Computed values

Q: What does DFT-r2SCAN give for RhHgPb4 (space group I422) (-0.75% uniaxial strain along [100])?
A: The density of electronic states g(E) within roughly 0.2 eV on either side of the Fermi level is 0.553 states/eV per atom, the strain-induced change in total energy is 0.191 meV atom⁻¹ and the uniaxial stress (+ tensile, − compressive) is -0.319 GPa.

Q: What does DFT-PBEsol give for Zr₃TiO₈ (space group Amm2) (at 12 GPa)?
A: The electron effective mass m* is 1.12 mₑ.